* Hg2SSe (space group P3m1): GGA-PBE calculated VBM–CBM gap 0.00 eV
* Ge8SSe7 (space group Pm), (001) in-plane biaxial strain of -1.5%: GGA-PBE hole conductivity effective mass (directional harmonic mean) 0.365 m₀
* SnSiO4 (space group P2), +2% biaxial strain in the (001) plane: GGA-PBEsol maximum distance from O to its first-shell neighbors 1.939 Å, strain along the (001) plane normal -0.918 %
* NaLaOS (space group P4/nmm): MACE-MPA-0 (machine-learned potential) arithmetic mean of the Voigt and Reuss shear moduli 30.19 GPa, Young's modulus (Voigt–Reuss–Hill average) 77.61 GPa, single-crystal elastic constant C11 116.4 GPa, single-crystal elastic constant C12 31.61 GPa, single-crystal elastic constant C13 36.83 GPa, single-crystal elastic constant C33 100.1 GPa
* SnSi5C6 (space group P3m1), +3% uniaxial deformation along [0001]: GGA-PBEsol strain energy 14.58 meV per atom, uniaxial normal stress (compression negative) 13.69 GPa
* GeSi3C6 (space group Cm): WC calculated VBM–CBM gap 0.00 eV
* RhCo (space group Fd-3m): DFT-LDA net magnetic moment μ 0.94 μB per atom
* Pt2Ni2GeSi3 (space group Pm), 5 GPa: PET-MAD-S 1.6 (machine-learned potential) volume per atom 13.5 Å³/atom